## Mo3O4(PO4)3 [P-1]
r2SCAN+U results
theoretical VBM–CBM gap: 0.90 eV

## ScH2Br3 [P63/mmc]
HSE06 hybrid DFT results
theoretical VBM–CBM gap: 3.02 eV

## half-Heusler titanium cobalt antimonide
GW (G0W0@r2SCAN) results
theoretical VBM–CBM gap: 1.32 eV

## Na2Pb(BO3)2 [R-3]
HSE06 hybrid DFT results
theoretical VBM–CBM gap: 3.18 eV

## H₇Mg₂NaRb₂ [I4/mmm, no. 139]
HSE06 hybrid DFT results
theoretical VBM–CBM gap: 4.22 eV

## AgLa₂ScSe₅ [Cmc2₁, no. 36]
HSE06 hybrid DFT results
theoretical VBM–CBM gap: 0.75 eV

## Rb2AgBr2Cl2 [Pmm2]
HSE06 hybrid DFT results
theoretical VBM–CBM gap: 1.43 eV

## InRh₈Y₃ [R3m, no. 160]
r2SCAN meta-GGA results
theoretical VBM–CBM gap: 0.00 eV

## BCs₂HO₃ [Pnma, no. 62]
r2SCAN meta-GGA results
theoretical VBM–CBM gap: 3.74 eV

## Mg5CuAg4 [P4/mmm]
r2SCAN meta-GGA results
theoretical VBM–CBM gap: 0.00 eV

## Na3CeY2Se6 [C2/m]
HSE06 hybrid DFT results
theoretical VBM–CBM gap: 2.74 eV

## LaS₄Sr₂Tl [P2/m, no. 10]
HSE06 hybrid DFT results
theoretical VBM–CBM gap: 1.24 eV

## FeO₉P₃Rb [P1, no. 1]
HSE06 hybrid DFT results
theoretical VBM–CBM gap: 3.97 eV

## Cl₉Cs₃Mg₂Sr [P-3m1, no. 164]
HSE06 hybrid DFT results
theoretical VBM–CBM gap: 6.37 eV

## GaI₈In₄Tl₃ [R-3m, no. 166]
r2SCAN+rVV10 results
theoretical VBM–CBM gap: 1.54 eV

## AgBaO₈Se₂ [P-1, no. 2]
HSE06 hybrid DFT results
theoretical VBM–CBM gap: 2.27 eV